DFT results

[r2SCAN-L] MnPt (Pmma) (remark: not the ground state; doubtful): mean Fermi velocity = 7.578 10⁵ m/s